Calculated properties

## CdZnGe2P4 in I-4
r2SCAN+rVV10 results
Debye velocity vD: 3.55 km s⁻¹
maximum speed of sound in any direction: 6.04 km s⁻¹
lowest elastic wave velocity along any direction: 2.60 km s⁻¹
polycrystalline acoustic impedance: 25.1 MRayl
Cahill–Watson–Pohl κL,min at room temperature: 0.80 W/(m·K)

## BeCdGe2P4 in I-4, No. 82
r2SCAN+rVV10 results
Debye velocity vD: 3.89 km s⁻¹
maximum speed of sound in any direction: 6.43 km s⁻¹
lowest elastic wave velocity along any direction: 2.96 km s⁻¹
polycrystalline acoustic impedance: 25.0 MRayl
Cahill–Watson–Pohl κL,min at room temperature: 0.88 W/(m·K)

## CuAuS in Cmcm, No. 63
DFT (r2SCAN) results
Debye velocity vD: 1.25 km s⁻¹
maximum speed of sound in any direction: 4.14 km s⁻¹
lowest elastic wave velocity along any direction: 0.62 km s⁻¹
polycrystalline acoustic impedance: 25.7 MRayl
Cahill–Watson–Pohl κL,min at room temperature: 0.40 W/(m·K)

## Sc2MoO6 in P42/mnm, No. 136
r2SCAN+U results
Debye velocity vD: 4.91 km s⁻¹
maximum speed of sound in any direction: 9.69 km s⁻¹
lowest elastic wave velocity along any direction: 2.83 km s⁻¹
polycrystalline acoustic impedance: 37.5 MRayl
Cahill–Watson–Pohl κL,min at room temperature: 1.39 W/(m·K)

## CuV2O6 in P-1
r2SCAN+U results
Debye velocity vD: 2.70 km s⁻¹
maximum speed of sound in any direction: 7.55 km s⁻¹
lowest elastic wave velocity along any direction: 1.29 km s⁻¹
polycrystalline acoustic impedance: 17.5 MRayl
Cahill–Watson–Pohl κL,min at room temperature: 0.93 W/(m·K)

## Cs2Te3 in Cmc21, No. 36
DFT (r2SCAN) results
Debye velocity vD: 1.31 km s⁻¹
maximum speed of sound in any direction: 2.17 km s⁻¹
lowest elastic wave velocity along any direction: 1.08 km s⁻¹
polycrystalline acoustic impedance: 9.5 MRayl
Cahill–Watson–Pohl κL,min at room temperature: 0.19 W/(m·K)

## Y4Zr3O12 in P-1
DFT (r2SCAN) results
Debye velocity vD: 4.31 km s⁻¹
maximum speed of sound in any direction: 7.61 km s⁻¹
lowest elastic wave velocity along any direction: 3.22 km s⁻¹
polycrystalline acoustic impedance: 38.8 MRayl
Cahill–Watson–Pohl κL,min at room temperature: 1.20 W/(m·K)

## Al2Ge2O7 in C2/c, No. 15
DFT (r2SCAN) results
Debye velocity vD: 4.47 km s⁻¹
maximum speed of sound in any direction: 8.11 km s⁻¹
lowest elastic wave velocity along any direction: 3.58 km s⁻¹
polycrystalline acoustic impedance: 29.4 MRayl
Cahill–Watson–Pohl κL,min at room temperature: 1.32 W/(m·K)

## silver(III) oxide in Fdd2, No. 43
DFT (r2SCAN) results
Debye velocity vD: 2.56 km s⁻¹
maximum speed of sound in any direction: 5.37 km s⁻¹
lowest elastic wave velocity along any direction: 1.75 km s⁻¹
polycrystalline acoustic impedance: 32.0 MRayl
Cahill–Watson–Pohl κL,min at room temperature: 0.87 W/(m·K)

## baddeleyite-type tantalum oxynitride
DFT (r2SCAN) results
Debye velocity vD: 3.99 km s⁻¹
maximum speed of sound in any direction: 7.22 km s⁻¹
lowest elastic wave velocity along any direction: 2.92 km s⁻¹
polycrystalline acoustic impedance: 72.6 MRayl
Cahill–Watson–Pohl κL,min at room temperature: 1.29 W/(m·K)

## MgS in F-43m
r2SCAN+rVV10 results
Debye velocity vD: 3.48 km s⁻¹
maximum speed of sound in any direction: 7.04 km s⁻¹
lowest elastic wave velocity along any direction: 2.29 km s⁻¹
polycrystalline acoustic impedance: 13.6 MRayl
Cahill–Watson–Pohl κL,min at room temperature: 0.79 W/(m·K)

## Cd2Ge2AsP3 in C2, No. 5
DFT (r2SCAN) results
Debye velocity vD: 3.05 km s⁻¹
maximum speed of sound in any direction: 5.34 km s⁻¹
lowest elastic wave velocity along any direction: 2.15 km s⁻¹
polycrystalline acoustic impedance: 24.1 MRayl
Cahill–Watson–Pohl κL,min at room temperature: 0.67 W/(m·K)